| Crystal | Space group | System | Theory | Result |
|---|---|---|---|---|
| Pd6Al5 | Immm | - | HSE | average DOS within approximately ±0.4 eV of the Fermi level 0.284 states/eV per atom |
| Ti3ZnO | Cmcm | - | r²SCAN | average DOS within approximately ±0.4 eV of the Fermi level 0.658 states/eV per atom |
| MgLa2Pt2Al3(010) surface | Cm | t_film = 8.7 Å | HSE | average DOS within approximately ±0.2 eV of the Fermi level 0.479 states/eV per atom |
| Ag2AuNTe4 | P-42_1m | - | DFT-LDA | formation energy 0.32 eV/atom |